PBEsol predicts that the polar Pca2₁ phase of HfO2 with 6.25 cat.% Ca and 6.25 cat.% W (no applied stress, one SQS realization with cell contents Hf28Ca2W2O64) (remark: not checked against measurements) has an orientationally averaged ε_∞ of 5.25.

r2SCAN+rVV10 predicts that tetragonal Hf0.5Zr0.5O2 in P42/nmc with Sr at 3.12% of the cation sites, compensating O vacancies at 1.56% and non-compensating O vacancies at 3.12% of the O sites (no applied stress, one SQS realization with cell contents Zr16Hf15SrO61) (remark: not checked against measurements; the tetragonal cell is distorted, and is tetragonal only on average) has an orientationally averaged ε_∞ of 5.30.

PBEsol predicts that P42/nmc-phase Hf0.5Zr0.5O2 whose cation sites are 12.5% Eu and whose O sites are 3.12% vacant, the vacancies compensating the dopant (no applied stress, one SQS realization with cell contents Hf14Zr14Eu4O62) (remark: not checked against measurements; the tetragonal cell is distorted, and is tetragonal only on average; nearer to cubic than to tetragonal) has an orientationally averaged ε_∞ of 5.26.

HSE06 gives tetragonal (P42/nmc) Hf0.5Zr0.5O2 with Gd on 12.5% of the cation sites and F on 6.25% of the anion sites (stress-free, one quasi-random Hf14Zr14Gd4O60F4 cell) (remark: not checked against measurements; the tetragonal cell is distorted, and is tetragonal only on average) an orientationally averaged ε_∞ of 4.40.

HSE06 predicts that magnesium and molybdenum co-doped tetragonal-phase HfO2 (P42/nmc), at 3.12% and 3.12% of cation sites, respectively (no applied stress, one SQS realization with cell contents Hf30MgMoO64) (remark: not checked against measurements; the tetragonal cell is distorted, and is tetragonal only on average; the cell is held, and may deform if free) has an orientationally averaged ε_∞ of 4.45.

HSE06 gives P42/nmc-phase HfO2 whose cation sites are 6.25% Na and whose O sites are 4.69% vacant, the vacancies compensating the dopant (no applied stress, one SQS realization with cell contents Hf30Na2O61) (remark: not checked against measurements; the tetragonal cell is distorted, and is tetragonal only on average) an orientationally averaged ε_∞ of 4.26.

r2SCAN+rVV10 predicts that monoclinic (P21/c) HfO2 with Tb on 18.8% of the cation sites and compensating vacancies on 4.69% of the O sites (stress-free, one quasi-random Hf26Tb6O61 cell) (remark: not checked against measurements) has an orientationally averaged ε_∞ of 4.43.

LDA predicts that monoclinic P21/c Hf0.5Zr0.5O2 co-doped with Zn (6.25%) and W (6.25%) on the cation sublattice (no applied stress, one SQS realization with cell contents Hf14Zr14Zn2W2O64) (remark: not checked against measurements) has an orientationally averaged ε_∞ of 5.32.

PBEsol predicts that barium and tantalum co-doped tetragonal-phase Hf0.5Zr0.5O2 (P42/nmc), at 3.12% and 6.25% of cation sites, respectively (no applied stress, one SQS realization with cell contents Zr15Hf14Ta2BaO64) (remark: not checked against measurements; the tetragonal cell is distorted, and is tetragonal only on average) has an orientationally averaged ε_∞ of 5.34.

r2SCAN gives the polar Pca2₁ phase of HfO2 with 6.25 cat.% Ba and 6.25 cat.% W (no applied stress, one SQS realization with cell contents Hf28Ba2W2O64) (remark: not checked against measurements) an orientationally averaged ε_∞ of 4.78.

LDA gives tetragonal (P42/nmc) ZrO2 with Sr on 6.25% of the cation sites and W on 6.25% of the cation sites (stress-free, one quasi-random Zr28Sr2W2O64 cell) (remark: not checked against measurements) an orientationally averaged ε_∞ of 5.57.

PBEsol gives ZrO2 (tetragonal, P42/nmc) with 3.12% of the anions replaced by Se (Zr32O62Se2 periodic cell, no epitaxial constraint, relaxed lattice) (remark: not checked against measurements; the tetragonal cell is distorted, and is tetragonal only on average; the cell is held, and may deform if free) an orientationally averaged ε_∞ of 5.79.

r2SCAN predicts that tetragonal (P42/nmc) Hf0.5Zr0.5O2 with Pr on 18.8% of the cation sites and compensating vacancies on 4.69% of the O sites (stress-free, one quasi-random Hf13Zr13Pr6O61 cell) (remark: not checked against measurements; the tetragonal cell is distorted, and is tetragonal only on average; the cell is held, and may deform if free; nearer to cubic than to tetragonal) has an orientationally averaged ε_∞ of 4.75.

LDA predicts that yttrium and tungsten co-doped tetragonal-phase Hf0.5Zr0.5O2 (P42/nmc), at 6.25% and 3.12% of cation sites, respectively (no applied stress, one SQS realization with cell contents Zr15Hf14Y2WO64) (remark: not checked against measurements) has an orientationally averaged ε_∞ of 5.41.